First-principles data

Formula; Case; Functional; Remark; log10 k_fwd (k_fwd in s⁻¹, adsorbed reactant) at 250 °C
amorphous SiO₂ with 4.1 OH/nm²; "reaction O-H* + Ru(tmm)(CO)3 → O-Ru(CO)3(tmm·H)* (Ru(tmm)(CO)3 = tricarbonyl(trimethylenemethane)ruthenium) at a full inhibitor layer of benzoic acid (bound by PhCOOH + OH* → C7H5O2* + H2O; 3.4 per nm²), 10 Pa gas pressure, 1.45 nm² cell"; transition-state theory on HSE06-D3(BJ)//r2SCAN+rVV10; "not checked against measurements; from a constrained structure, not a true saddle; one patch of a glass that a learned potential made; other bonds change too; the slab has a lower form; with estimated vibrations"; -20.4